Within r²SCAN, IrCo₃CuAl₃ in P4mm is found to have a density of states within about 0.2 eV of the Fermi level of 0.537 states/eV per atom, a spin polarisation near the Fermi level of -44.46 % and a largest spin moment on one atom of 1.928 μB. Hf₃Nb₃Ge₂Si in P6̄2m was studied in mBEEF, where its density of states within about 0.2 eV of the Fermi level equals 0.513 states/eV per atom. Within LDA, Mn₂B (dimanganese boride) in I4/mcm (+1.5% uniaxial strain along [100]) is found to have a density of states within about 0.2 eV of the Fermi level of 0.811 states/eV per atom. Within TPSS, TiV₄Mo in F4̄3m (remark: doubtful: the average over energy may be far from the value at the Fermi level itself, and can even change the other way) is found to have a density of states within about 0.2 eV of the Fermi level of 1.636 states/eV per atom. Within HSE06, LiLaPt₂Al₂ in P3̄m1 is found to have a density of states within about 0.2 eV of the Fermi level of 0.597 states/eV per atom. Within MS-B86bl, PbMoF6 in R-3 is found to have a density of states within about 0.2 eV of the Fermi level of 0.966 states/eV per atom, a spin polarisation near the Fermi level of 100 % and a largest spin moment on one atom of 1.743 μB. IrNi₆Ag in P4/mmm was studied in r2SCAN+rVV10, where its density of states within about 0.2 eV of the Fermi level equals 0.947 states/eV per atom, its spin polarisation near the Fermi level equals -61.85 % and its largest spin moment on one atom equals 0.935 μB. Within PBEsol, Cr₅Ir in P4/mmm (+3% biaxial strain in the (001) plane, other dimensions held) (remark: doubtful) is found to have a density of states within about 0.2 eV of the Fermi level of 0.919 states/eV per atom, a spin polarisation near the Fermi level of 30.66 %, a largest spin moment on one atom of 1.300 μB, a magnetocrystalline anisotropy (positive for an easy axis) of -0.170 meV/atom, a magnetocrystalline anisotropy per volume (positive for an easy axis) of -2.201 MJ/m³ and an orbital moment of the most magnetic element of 0.005 μB. SrPdNiGa₅ in Imm2 (+2.25% shear strain between [100] and [001]) was studied in PBEsol, where its density of states within about 0.2 eV of the Fermi level equals 0.297 states/eV per atom, its energy relative to the unstrained cell equals 1.067 meV/atom and its shear stress equals 0.871 GPa. Within PBEsol, TbPtP in F4̄3m is found to have a density of states within about 0.2 eV of the Fermi level of 2.493 states/eV per atom, a mean Fermi velocity of 0.344 10⁵ m/s, a spin polarisation near the Fermi level of -99.12 % and a largest spin moment on one atom of 5.841 μB. Within GFN1-xTB (tight binding), corundum-type titanium sesquioxide in R3̄c (+3% uniaxial strain along [1-100], other dimensions held) is found to have a density of states within about 0.2 eV of the Fermi level of 1.990 states/eV per atom, an energy relative to the unstrained cell of 6.665 meV/atom and a uniaxial stress, positive in tension of 6.758 GPa. Within HSE06, InAl₃N₂Sb₂ in Cmm2 is found to have a density of states within about 0.2 eV of the Fermi level of 0.180 states/eV per atom. In₅AsSb₄ in R3m was studied in r²SCAN, where its density of states within about 0.2 eV of the Fermi level equals 0.035 states/eV per atom. Co7Ni in Fm-3m was studied in PBEsol, where its density of states within about 0.2 eV of the Fermi level equals 1.143 states/eV per atom, its spin polarisation near the Fermi level equals -74.88 %, its shear modulus (Hill average) equals 104.2 GPa, its Young's modulus (Hill average) equals 271.8 GPa, its elastic constant C11 equals 304.7 GPa and its elastic constant C12 equals 195.6 GPa. Within PBEsol, Ge₇C₃ in Cm (remark: doubtful) is found to have a density of states within about 0.2 eV of the Fermi level of 0.128 states/eV per atom. Within optPBE-vdW, HgO in Pm-3m (on the lattice of CdO) is found to have a density of states within about 0.2 eV of the Fermi level of 0.502 states/eV per atom and a mean Fermi velocity of 1.826 10⁵ m/s. Cu2HgPbS4 in I-42m was studied in PBEsol, where its density of states within about 0.2 eV of the Fermi level equals 0.263 states/eV per atom. AlCo3 in Pm-3m (spins 120° order) was studied in PBEsol, where its density of states within about 0.2 eV of the Fermi level equals 1.775 states/eV per atom, its mean Fermi velocity equals 1.753 10⁵ m/s and its largest spin moment on one atom equals 0.037 μB. Within LDA, CuSiS₂Se in C2/m (+3.6% biaxial strain in the (001) plane) is found to have a density of states within about 0.2 eV of the Fermi level of 0.625 states/eV per atom. MoSeTe in C2/m was studied in vdW-DF3-opt1, where its density of states within about 0.2 eV of the Fermi level equals 0.394 states/eV per atom. Within PBEsol, Co4PtPd4 in I4/mmm is found to have a density of states within about 0.2 eV of the Fermi level of 0.852 states/eV per atom, a spin polarisation near the Fermi level of -52.38 % and a largest spin moment on one atom of 1.878 μB. Within r²SCAN, HfTa4Mo in Amm2 (on the lattice of Ta4NbMo) is found to have a density of states within about 0.2 eV of the Fermi level of 1.232 states/eV per atom. Pt2PdNiSi4 in Pm was studied in LAK, where its density of states within about 0.2 eV of the Fermi level equals 0.254 states/eV per atom. HfCuPb in P63/mmc (on the lattice of HfCuSn) was studied in r2SCAN+rVV10, where its density of states within about 0.2 eV of the Fermi level equals 0.305 states/eV per atom.